DFT results

compound  system  method  remark  result
amorphous 4:1:1 indium-gallium-zinc oxide  12 Ga atoms, sample 3, generated by quenching, no defect introduced  r2SCAN meta-GGA  not checked against measurements; a learned potential made the glass  site-to-site standard deviation of the initial-state gallium 1s core-level shift 0.13 eV; most negative deviation of the initial-state gallium 1s binding energy from its mean -0.19 eV; highest Ga 1s binding energy shift from the atoms' average in the initial-state approximation 0.25 eV
rutile tin dioxide  O vacancy defect, charge +1, spin 1/2, about C2v symmetry, nucleus: Sn with 5 O at 1.98 to 2.04 Å, 3.98 Å from the atom with the most spin  PBEsol on HSE06 geometries  the isotropic part lacks core polarization  Fermi contact term of the ¹¹⁹Sn hyperfine interaction -1085 MHz; anisotropic ¹¹⁹Sn hyperfine coupling constant b (A∥ = a + 2b) -21.6 MHz
gaseous W(CO)(N2)⁺  sextet, cation of: carbonyl(dinitrogen)tungsten  ωB97X-D3(BJ)  -  interatomic distance d(W-C) 2.130 angstrom; distance from central W to ligand N 2.214 angstrom; θ(C–W–N) 180 deg
amorphous 2:1:2 indium-gallium-zinc oxide  O atom (bonded to 3 In and 1 Zn; 3.19 Å from the defect) at an O vacancy holding two H (charge 0; as two H on metals; the missing O was bonded to 1 In, 1 Ga and 2 Zn; nearest metals Zn at 2.0 Å, Zn at 2.0 Å, Ga at 2.5 Å, In at 2.8 Å and Zn at 3.1 Å)  LAK on r2SCAN geometries  such values missed their lab check; a learned potential made the glass; includes a lasting rearrangement of the glass; the sign means little, as η is near 1  ¹⁷O quadrupole coupling constant (C_Q) -3.32 MHz
two-step (AB) thermal ALD of Ru on single-crystal Ru(0001), A = RuH2(PF3)4, B = (CH3)2NNH2  doses: 10 Pa for 2 s then 100 Pa for 10 s, with 5 s purges  a mean-field microkinetic model on rev-vdW-DF2 (worse than guessing on published processes)  this model missed its lab check; unlimited, CVD-like growth from an endless supply of gas  net areal density of Ru atoms added per cycle at 400 °C 0.41 atoms/nm²
gallium arsenide  Ga vacancy defect paired with an As-on-Ga antisite, lowest formation energy configuration for each q  r2SCAN meta-GGA  -  lowest principal value of the force dipole tensor at defect charge q = -1, Fermi level at the top of the valence band (positive when it dilates the crystal) -7.2 eV; middle eigenvalue of the elastic dipole tensor, charge state -1, EF at the valence band maximum (positive for lattice expansion) -6.1 eV; largest elastic dipole eigenvalue at charge -1, Fermi energy at the valence-band maximum (positive if the lattice expands) -5.2 eV
(2×1)-O/Mo(110) with 1/2 ML of O at 3-fold sites  reaction WF6 → WF5* + F* (dissociative adsorption), periodic surface cell, 1.12 nm²  RPBE//r2SCAN+rVV10  not checked against measurements; other bonds change too  energy of reaction, from isolated reactants to product 0.45 eV
gaseous SiH3SiH2F  -  ωB97X-D3(BJ)  -  molecular dipole moment 1.31 D
InGaZnO4 with an amorphous structure  Zn atom (bonded to 5 O; 3.19 Å from the defect) at an O vacancy holding one H (charge -1; as H on metal; the missing O was bonded to 2 Ga and 1 Zn; nearest metals Ga at 1.9 Å, Zn at 2.5 Å, Ga at 2.9 Å, Ga at 3.1 Å and In at 3.6 Å)  r2SCAN meta-GGA  not checked against measurements; a learned potential made the glass; metals trap two of the electrons, and in HSE06 such forms are almost never as stable as charge +1; includes a lasting rearrangement of the glass; without the cell's charged background, about 0.2 eV higher per unit of positive charge; with the core hole its sign may differ  initial-state contribution to the Zn 1s binding energy shift from the average over Zn atoms in the defect-free film -0.19 eV; ΔEB(Zn 1s, initial state) with respect to the same site in the defect-free cell 0.16 eV
reaction cyclo[C(CH3)CH2CH2CHCH]* → MeCpH* + H* on Al/Sc-terminated Al3Sc(111)  MeCpH: 1-methylcyclopentadiene  optB88-vdW//rev-vdW-DF2  the same calculation in rev-vdW-DF2 missed its lab check  activation energy from the adsorbed reactant 0.73 eV
rutile modification of TiO2  (101) film strained 50% of the way to the lattice of SnO2, space group P1, the ideal rutile cell's axes, single domain at 0 K and fixed strain  DFT (PBEsol)  the same calculation in r2SCAN+rVV10 missed its lab check; seems to include a switch that may be irreversible; r2SCAN+rVV10 missed a lab check of how strain shifts anatase's soft mode; undoped rutile TiO2 comes out much too soft  electric-field-induced polarisation at 1 MV/cm along the softer of the two film-normal directions 37.46 μC/cm2; stored energy density at an out-of-plane field of 1 MV/cm in the softer direction 14.35 J/cm³
Ge(111)-H surface  reaction H(g) + H* → H2(g) (abstraction by a radical) at a surface Ge atom, periodic surface cell, 1.25 nm²  r2SCAN+rVV10  not checked against measurements  reaction energy from separated reactants to separated products -1.50 eV; energy change from separated reactants to products still adsorbed on the surface -1.52 eV; desorption energy of the volatile product 0.02 eV
4H-silicon carbide  migration of the Co interstitial, path: the lowest for long-range travel within one plane, charge 0  HSE06 hybrid DFT  not checked against measurements  diffusion barrier 1.82 eV; pressure derivative of the migration barrier, dE_m/dP 5.1 Å^3
atomic O adlayer on Si-terminated HfSi(210) (b < c < a)  cell cross-section 1.07 nm^2  harmonic free energies on rev-vdW-DF2  not checked against measurements; rough, and ignores reactions; a lower bound, as no denser layer was counted  equilibrium surface density of the adlayer, 200 °C, 10 Pa O2 15.0 per nm²; equilibrium surface density of the adlayer, 300 °C, 10 Pa O2 15.0 per nm²; equilibrium surface density of the adlayer, 400 °C, 10 Pa O2 15.0 per nm²
wurtzite Al0.67Sc0.33N with Ga on 8.33% of the cation sites  (0001) film at 0% biaxial strain, one quasi-random Al28Sc16Ga4N48 cell  r2SCAN+rVV10  -  effective number of nearest neighbors of Al 4.0; mean bond length of aluminum atoms 1.907 angstrom; effective number of nearest neighbors of Sc 4.0; mean bond length of scandium atoms 2.074 angstrom; effective number of nearest neighbors of Ga 4.0; mean bond length of gallium atoms 1.959 angstrom
InCl3 on the Si(100)-(2×1):H surface, one H on every dimer atom  adsorbed without dissociation, 0.85/nm²  r2SCAN+rVV10  not checked against measurements; counts from the monomer, though the vapour can be largely dimers; at best metastable, as a reacted form is lower in r2SCAN+rVV10  E_slab+ads − E_slab − E_ads,free -0.72 eV